We ran PBE on NiAs-type TiSe [P63/mmc] and found that its electronic density of states near the Fermi level (within about 0.2 eV) is 0.623 states/eV per atom and its average electron speed at the Fermi level is 2.387 10⁵ m/s.